With DFT-r2SCAN, we obtain for an O vacancy holding one H in amorphous In-Ga-Zn oxide (In:Ga:Zn = 3:2:1) (charge -1, with H bonded to In at 1.87 Å, In at 2.01 Å, and 2.58 Å from the nearest O) (remark: a learned potential made the glass; this method's wavenumbers just missed their lab check) an ω_max of H (harmonic) of 1313 cm⁻¹ and a Bader charge of the hydrogen atom of -0.49 e.

With DFT-r2SCAN, we obtain for interstitial H in non-crystalline In-Ga oxide of metal ratio In:Ga = 1:1 (q = -1, H–Ga = 1.55 Å, H–In = 1.92 Å, nearest O at 2.26 Å from H) (remark: a learned potential made the glass; this method's wavenumbers just missed their lab check) an ω_max of H (harmonic) of 2116 cm⁻¹ and a Bader charge of the hydrogen atom of -0.43 e.

With DFT-r2SCAN, we obtain for an O vacancy holding one H in amorphous In-Ga-Sn-Zn oxide (In:Ga:Sn:Zn = 2:1:1:2) (q = -1, H–Zn = 1.88 Å, H–Sn = 1.88 Å, nearest O at 2.76 Å from H) (remark: a learned potential made the glass; this method's wavenumbers just missed their lab check) an ω_max of H (harmonic) of 1354 cm⁻¹ and a Bader charge of the hydrogen atom of -0.49 e.

With DFT-r2SCAN, we obtain for H_i in amorphous InGaZnO4 generated with a cooling rate of 3 K/ps (q = -1, H–Zn = 1.65 Å, H–In = 1.95 Å, nearest O at 2.47 Å from H) (remark: a learned potential made the glass; this method's wavenumbers just missed their lab check) an ω_max of H (harmonic) of 1570 cm⁻¹ and a Bader charge of the hydrogen atom of -0.45 e.

With DFT-r2SCAN, we obtain for one H substituting for O in amorphous In2O3 (q = -1, H–In = 1.85 and 2.02 Å, nearest O at 2.54 Å from H) (remark: a learned potential made the glass; this method's wavenumbers just missed their lab check) an ω_max of H (harmonic) of 1364 cm⁻¹ and a Bader charge of the hydrogen atom of -0.48 e.

With DFT-r2SCAN, we obtain for a single H trapped at an O vacancy in amorphous In–Si–O with an In:Si cation ratio of 5:1 (q = -1, H–In = 1.78 and 2.05 Å, nearest O at 2.47 Å from H) (remark: a learned potential made the glass; this method's wavenumbers just missed their lab check) an ω_max of H (harmonic) of 1663 cm⁻¹ and a Bader charge of the hydrogen atom of -0.43 e.

With DFT-r2SCAN, we obtain for H interstitial in amorphous In-Ga-Zn-O (In:Ga:Zn = 5:1:3) (q = -1, H–Zn = 1.66 Å, H–Ga = 1.70 Å, nearest O at 2.38 Å from H) (remark: a learned potential made the glass; this method's wavenumbers just missed their lab check) an ω_max of H (harmonic) of 1674 cm⁻¹ and a Bader charge of the hydrogen atom of -0.44 e.

With DFT-r2SCAN, we obtain for H_O (one H on an O site) in amorphous In-Ga-Zn oxide with In:Ga:Zn = 1:1:2 (q = +1, H–Ga = 1.66 Å, H–Zn = 1.77 Å, nearest O at 2.79 Å from H) (remark: a learned potential made the glass; this method's wavenumbers just missed their lab check) an ω_max of H (harmonic) of 1589 cm⁻¹ and a Bader charge of the hydrogen atom of -0.45 e.